Calculated properties

Calculations on CFCO adsorbed on Rh(211) with RPBE//rev-vdW-DF2 (remark: the same calculation in rev-vdW-DF2 missed its lab check) yield a formation energy (against H2O(g), CH4(g), HF(g) and H2(g)) of 3.94 eV.
With transition-state theory on rev-vdW-DF2//r2SCAN+rVV10, we obtain for MoO2Cl2 adsorbed on a full inhibitor layer of methanesulfonic acid (bound by MeSO3H → CH3SO3* + ½ H2; 5.9 per nm²), less one molecule per cell, on bare Mo(110) slab (lateral cell area 1.54 nm², under 10 Pa of gas) (remark: not checked against measurements; the reference layer relaxed to a lower form; with estimated vibrations) a log10 of the equilibrium fractional coverage by the intact molecule, ignoring reactions (400 °C) of -6.3.
With r2SCAN molecular dynamics, we obtain for one impact of a neutral 48 eV Ar atom on (0001) graphite surface (incident along the normal, aimed at a point 0.1 Å from the highest C atom, on a line that passes 0.10 Å from C at the top and 1.36 Å from C at the top, slab at 0 K, depths below the host's highest atom, negative above it) (remark: one trajectory, not a mean) a depth of the projectile (at 39.2 fs) of -0.16 Å, a depth of the projectile (at 75 fs) of -0.48 Å, a depth of the projectile (at 88.9 fs) of -1.08 Å, a depth of the projectile (at 102.8 fs) of -1.77 Å, a depth of the projectile (at 128.6 fs) of -3.11 Å and a depth of the projectile (at 140.9 fs) of -3.76 Å.
With rev-vdW-DF2, we obtain for the band of the Ge-H stretch of GeH bonded to Ge and two Si (2 modes per cell) at the reacting site before the step H* + H* → H2(g) (at the two atoms of one dimer (Ge-H and Ge-H)) on otherwise pristine 2×1-reconstructed silicon (001) surface (2.4 nm² per periodic cell) (remark: not checked against measurements) an infrared intensity (per cell, field normal to the surface) of 40 km/mol.